{"compound": "Pt3RhO5", "space_group": "Pm", "method": "DFT-r2SCAN", "cell volume per atom [Å³/atom]": 12.4}
{"compound": "CoBr2", "space_group": "I-42d", "method": "r2SCAN+rVV10", "cell volume per atom [Å³/atom]": 27.9}
{"compound": "Sr2Ga2SiO7", "space_group": "P2_1", "method": "DFT-r2SCAN", "cell volume per atom [Å³/atom]": 14.1}
{"compound": "Li2CoSn5", "space_group": "I-42d", "method": "DFT-r2SCAN", "cell volume per atom [Å³/atom]": 24.7}
{"compound": "Mg3GaN3", "space_group": "P2/m", "method": "DFT-r2SCAN", "cell volume per atom [Å³/atom]": 12.1}
{"compound": "Co2ZrSe3", "space_group": "P2_1/m", "method": "r2SCAN+rVV10", "cell volume per atom [Å³/atom]": 19.8}
{"compound": "Ga2Se", "space_group": "P-3m1", "method": "r2SCAN+rVV10", "cell volume per atom [Å³/atom]": 23.7}
{"compound": "Sc3WN5", "space_group": "I-4m2", "method": "DFT-r2SCAN", "cell volume per atom [Å³/atom]": 12.5}
{"compound": "LaPtPO", "space_group": "C2/c", "method": "r2SCAN+rVV10", "cell volume per atom [Å³/atom]": 17.4}
{"compound": "CuAlSn2", "space_group": "P-1", "method": "DFT-r2SCAN", "cell volume per atom [Å³/atom]": 24.8}
{"compound": "LaMnCoSi2", "space_group": "P4/nmm", "method": "DFT-r2SCAN", "cell volume per atom [Å³/atom]": 17.3}
{"compound": "MgCdSi", "space_group": "Pm", "method": "DFT-r2SCAN", "cell volume per atom [Å³/atom]": 21.2}
{"compound": "La3YO6", "space_group": "P-3m1", "system": "no spin", "method": "DFT-r2SCAN", "cell volume per atom [Å³/atom]": 15.8}
{"compound": "MnRu3", "space_group": "P6_3/mmc", "method": "DFT-r2SCAN", "cell volume per atom [Å³/atom]": 13.5}
{"compound": "Mn2IrGe", "space_group": "P4/mmm", "method": "DFT-r2SCAN", "cell volume per atom [Å³/atom]": 14.1}
{"compound": "Fe3TaO7", "space_group": "R-3m", "method": "r2SCAN+U+rVV10", "cell volume per atom [Å³/atom]": 13.5}